1. MoCoIr2 (Cmcm), 193Ir Mössbauer spectrum: r²SCAN Ir quadrupole splitting 0.76 mm/s, principal component of the electric field gradient at the iridium site 4.91 ×10²¹ V/m², asymmetry parameter of the electric field gradient at Ir 0.22
2. cubic lead sulfide (100) on tetragonal lanthanum copper oxyselenide (100): r2SCAN+rVV10 with HSE06 band edges (remark: this method missed its lab check) conduction band offset ΔE_c (positive if lower in LaCuOSe) -1.89 eV